Calculated properties

Task: estimate the r²SCAN result for the (010) surface of FeCo6Ga3 (P21/m).
Answer: E_surf 1.92 J m-2

Task: estimate the r2SCAN+D4 result for the (012) surface of ordered Bi2Se1.5S1.5 (Pmc21).
Answer: E_surf 0.36 J m-2

Q: What does r²SCAN give for the (100) surface of Ca2Ga2Se2S3 (Pbca)?
A: The E_surf is 0.38 J m-2.

Task: estimate the r²SCAN result for the (011) surface of CuCdGaS3 (C2221).
Answer: E_surf 0.50 J m-2